Computed values

Calculations on Cu1 Ga1 Ge1 S4 (I-4) with DFT (r2SCAN) yield a S-site V_zz of -13.0 ×10²¹ V/m², a S quadrupolar asymmetry parameter η_Q of 0.95, a magnitude of the S quadrupole coupling constant of 21.8 MHz and a max. NQR freq. (S) of 12.4 MHz.